First-principles data

With DD-r2SCANH, we obtain for Sb substituting for Sn in MgTl2SnTe4 (I-42m) (1 in 4) a total magnetic moment per cell of 1 μB and a largest local magnetic moment (spin contribution) of 0.153 μB. With r2SCAN+D3(BJ)-ATM, we obtain for K substituting for Ti in TiO2-II (Pbcn) (1 in 8) a substitutional energy of 11.73 eV. With HSE06+D3(BJ), we obtain for Br substituting for S (site 1 of 3) in TeS (P1) (8.33% Br) a calculated widest band gap in the vicinity of the Fermi level of 0.481 eV and a calculated energy gap between occupied and unoccupied states of 0.000 eV. With DFT (r2SCAN), we obtain for the (001) surface of Nb2B3 (Cmcm) (9.3 Å film) a WF of 4.13 eV.